{"compound": "a free-standing (101) film of 4 cation layers cut from anatase (I41/amd) TiO2", "system": "2×1 cell, with 2 × (O replaced by NH) on each face per 39 Å² cell", "method": "r2SCAN+rVV10", "remark": "not checked against measurements", "mean bond length of O bound to 3 cations (at the surface) [Å]": 1.97, "mean Bader charge of O bound to 3 cations (at the surface) [e]": -1.21}
{"compound": "unsupported (110) nanosheet comprising 8 cationic layers of c-HfO₂ (Fm-3m)", "system": "with 3 H2O taken up on each face per 36 Å² cell", "method": "r2SCAN+rVV10", "remark": "not checked against measurements; the film left that phase as it relaxed, and what it became depends on the search; some molecules are loosely bound and turn easily; sensitive to the arrangement of H", "mean bond length of O bound to 3 cations (at the face with the higher vacuum level) [Å]": 2.06, "mean Bader charge of O bound to 3 cations (at the face with the higher vacuum level) [e]": -1.31, "mean bond length of OH bound to 1 cation (at the face with the higher vacuum level) [Å]": 2.00, "mean Bader charge of OH bound to 1 cation (at the face with the higher vacuum level) [e]": -0.67, "mean bond length of OH bound to 2 cations (at the face with the higher vacuum level) [Å]": 2.17, "mean Bader charge of OH bound to 2 cations (at the face with the higher vacuum level) [e]": -0.69}
{"compound": "isolated slab with 6 metal-atom layers built from bulk ferroelectric Pca21 ZrO₂ in the (001) orientation", "system": "polar axis c, with 3 H2O taken up on each face per 27 Å² cell, faces named by its polarization as cut", "method": "r2SCAN+rVV10", "remark": "not checked against measurements; the film left that phase as it relaxed, and what it became depends on the search", "mean bond length of O bound to 3 cations (at the polarization's positive face) [Å]": 2.09, "mean Bader charge of O bound to 3 cations (at the polarization's positive face) [e]": -1.30, "mean bond length of OH bound to 2 cations (at the polarization's positive face) [Å]": 2.20, "mean Bader charge of OH bound to 2 cations (at the polarization's positive face) [e]": -0.70, "mean Bader charge of H2O bound to no cations (at the polarization's positive face) [e]": -0.01}
{"compound": "a free-standing (101) film of 8 cation layers cut from tetragonal (P42/nmc) Hf0.5Zr0.5O2", "system": "indexed on a 3.6 × 3.6 × 5.2 Å cell, Hf and Zr in alternate planes, with 4 H2O taken up on each face per 45 Å² cell", "method": "r2SCAN+rVV10", "remark": "not checked against measurements", "mean bond length of O bound to 3 cations (at the surface) [Å]": 2.08, "mean Bader charge of O bound to 3 cations (at the surface) [e]": -1.29, "mean bond length of O bound to 4 cations (at the surface) [Å]": 2.24, "mean Bader charge of O bound to 4 cations (at the surface) [e]": -1.33, "mean bond length of OH bound to 1 cation (at the surface) [Å]": 2.12, "mean Bader charge of OH bound to 1 cation (at the surface) [e]": -0.70}
{"compound": "6-cation-layer α-Al₂O₃(11-20) slab (corundum, R-3c) in vacuum", "system": "indexed on a 4.8 × 4.8 × 13.0 Å cell, with 4 H2O taken up on each face per 36 Å² cell", "method": "r2SCAN+rVV10", "remark": "not checked against measurements; some molecules are loosely bound and turn easily; sensitive to the arrangement of H", "mean bond length of O bound to 3 cations (at the face with the higher vacuum level) [Å]": 1.87, "mean Bader charge of O bound to 3 cations (at the face with the higher vacuum level) [e]": -1.64, "mean bond length of O bound to 4 cations (at the face with the higher vacuum level) [Å]": 1.91, "mean Bader charge of O bound to 4 cations (at the face with the higher vacuum level) [e]": -1.68, "mean bond length of OH bound to 1 cation (at the face with the higher vacuum level) [Å]": 1.86, "mean Bader charge of OH bound to 1 cation (at the face with the higher vacuum level) [e]": -0.78}
{"compound": "6-cation-layer α-Ga₂O₃(11-20) slab (corundum, R-3c) in vacuum", "system": "indexed on a 5.0 × 5.0 × 13.4 Å cell, with 2 H2O taken up on each face per 39 Å² cell", "method": "r2SCAN+rVV10", "remark": "not checked against measurements", "mean bond length of O bound to 3 cations (at the surface) [Å]": 1.93, "mean Bader charge of O bound to 3 cations (at the surface) [e]": -1.28, "mean bond length of O bound to 4 cations (at the surface) [Å]": 2.02, "mean Bader charge of O bound to 4 cations (at the surface) [e]": -1.31, "mean bond length of OH bound to 1 cation (at the surface) [Å]": 1.87, "mean Bader charge of OH bound to 1 cation (at the surface) [e]": -0.67}